First-principles data

compound, symmetry, theory, result
RbPdVS4, I4/mcm, r2SCAN+rVV10, average Bader volume of Rb 27.2 Å3; average Bader volume of Pd 22.6 Å3; average Bader volume of V 9.5 Å3; average Bader volume of S 31.2 Å3
CGaMoTi, "P-6m2, no. 187", r2SCAN meta-GGA, average Bader volume of Ti 9.5 Å3; average Bader volume of Mo 13.9 Å3; average Bader volume of Ga 18.9 Å3; average Bader volume of C 10.8 Å3